formula, system, functional, remark, result
SiO2(101) surface (α-cristobalite) bearing 4.9 OH/nm² as single silanols, "reaction O-AlMe(OiPr)* + O3 → O-Al(OiPr)(CH2-OOOH)* (oxidant's insertion; following O-H* + AlMe2(OiPr) → O-AlMe(OiPr)* + CH4; the grafted Al is bonded to one O and one OH of the surface), surface supercell of 1.63 nm²", r²SCAN+rVV10, not checked against measurements; one determinant describes ozone poorly, Ea (relative to the adsorbed state) 0.42 eV; TS energy vs. separated reactants -0.01 eV; activation energy for the back reaction 1.83 eV; effective energy barrier (largest climb from any state to any later state on the path) 0.42 eV
Cl-passivated Si(100)-2×1 with each dimer atom bonded to one Cl, "reaction HfCl4 → HfCl3* + Cl* (opening one of the surface's Si-Si bonds), supercell area of 1.18 nm²", ωB97M-V//r²SCAN+rVV10, r2SCAN+rVV10 missed its lab check on barriers; a higher saddle may lie on the way; a lower path may exist; the saddle covers only part of the step, activation energy Ea referenced to the adsorbed state 2.17 eV; apparent activation energy relative to the separated reactants 1.78 eV
bare Co(0001), "reaction HfCp(OMe)3 → C8H13HfO3* + H* (by C-H scission; HfCp(OMe)3 = (cyclopentadienyl)trimethoxohafnium), 0.84 nm² cell", rev-vdW-DF2//r²SCAN+rVV10, r2SCAN+rVV10 missed its lab check on barriers; crowded by its periodic images, activation energy Ea referenced to the adsorbed state 0.61 eV; apparent activation energy relative to the separated reactants -0.91 eV
bare molybdenum(110), "reaction Mo(C6H6)2 → C12H11Mo* + H* (by C-H scission) at a full inhibitor layer of acetylacetone (enol) (bound by Hacac → C5H7O2* + ½ H2; 3.3 per nm²), supercell area of 1.54 nm²", rev-vdW-DF2//r²SCAN+rVV10, not checked against measurements; a spectator ligand has slipped on or left its metal, activation energy Ea referenced to the adsorbed state 3.34 eV
Si(001)-(2×1) with all other surface sites capped by H, "reaction SiCl2(g) → SiCl2* (addition to dangling bonds; the Si atom bridges the two sites) at the two atoms of one dimer (bare Ge and bare Ge), surface supercell of 2.36 nm²", r²SCAN+rVV10, this method missed its lab check on barriers; no saddle was found; the barrier from the intact adsorbed state is unknown, activation barrier relative to the start of the reaction pathway 0.00 eV
amorphous Si3N4 with 4.3 NH2 and 4.3 NH per nm², "reaction N-H* + HfCp2Me2 → N-Hf(C5H5)Me2* + CpH (HfCp2Me2 = bis(cyclopentadienyl)dimethylhafnium), 1.16 nm² cell", HSE06-D3(BJ)//r²SCAN+rVV10, "r2SCAN+rVV10 missed its lab check on barriers; an approximate top, which may be no true saddle; its edge-sharing tetrahedra may be unusually reactive; one patch of a glass that a learned potential made; the slab has a lower form", activation energy Ea referenced to the adsorbed state 1.96 eV; apparent activation energy relative to the separated reactants 0.98 eV
otherwise clean Si(001)-(2×1) with the first atom dimerised to one C atom, "reaction H* + H* → H2(g) (recombinative desorption) at neighbouring atoms of two dimers in one row (Si-H and Si-H), surface supercell of 2.36 nm²", rev-vdW-DF2//r²SCAN+rVV10, r2SCAN+rVV10 missed its lab check on barriers, "ΔE‡ 1.91 eV; Eb,rev referenced to the adsorbed products 0.48 eV"
amorphous Al2O3 with 7.2 F per nm², "reaction F* + RuO4 → RuO4F* (bound by one of its O in the place of that F), 1.11 nm² cell", rev-vdW-DF2//r²SCAN+rVV10, r2SCAN+rVV10 missed its lab check on barriers; one patch of a glass that a learned potential made; the slab has a lower form, activation energy Ea referenced to the adsorbed state 1.06 eV; apparent activation energy relative to the separated reactants 0.30 eV